Computed values

Calculations on MoHfGe in P31m with r²SCAN yield a DOS within ~0.4 eV of E$_F$ of 0.829 states/eV per atom.
Calculations on Ge-site Si (Si$_{Ge}$) (4-fold site) in IrBaGe$_3$ in I4mm (1 in every 15 substituted) with HSEsol yield a DOS within ~0.4 eV of E$_F$ of 0.323 states/eV per atom.